Computed values

## Cd₂AgSc (Fm-3m), (111) plane strained biaxially by +0.8%
HSEsol results
remark: without LO-TO splitting
highest phonon wavenumber at q = 0 (without LO–TO splitting): 219 1/cm